Crystal  Symmetry  Method  Remark  Lowest optical-branch frequency at the BZ center (negative for an imaginary mode) [1/cm]
BaHfSbBi  R3m  PET-OMat-S (machine-learned potential)  -  70.22
rhombohedral Cs4PBr  R-3m  PET-OMat-S (machine-learned potential)  -  31.31
rhombohedral CoAgAl4  R-3m  GGA-PBE  -  90.69
Ni3Al4  C2/m  MACE-MPA-0 (machine-learned potential)  -  117.6
orthorhombic PdAuSn8  C222  PET-OMAD-S (machine-learned potential)  -  37.22
Sc5InN6  C2/m  PET-MAD-S 1.6 (machine-learned potential)  -  135.9
CoPtNi  P3m1  EAM (force field)  -  82.08
orthorhombic Ti2CSi  Pmc2_1  GGA-PBEsol  -  208.1
monoclinic Ti3CrN4  C2/m  SevenNet-0 (machine-learned potential)  -  81.82
trigonal ordered ZnSe0.5Te0.5  P3m1  GGA-PBEsol  -  41.37
MgSiO3  C2/m  MACE-MPA-0 (machine-learned potential)  -  142.5
EuMnO2  R-3m  PET-OMat-S (machine-learned potential)  not the ground state  93.27
hexagonal TiNbInC  P-6m2  GGA-PBE  -  64.42
rhombohedral ordered In0.8Al0.2P0.4As0.6  R3m  PET-OMat-S (machine-learned potential)  -  33.90
orthorhombic TiVSi4  F222  PET-OMat-S (machine-learned potential)  -  190.8
rhombohedral Hf2CoAuSn2  R3m  MACE-MPA-0 (machine-learned potential)  -  74.51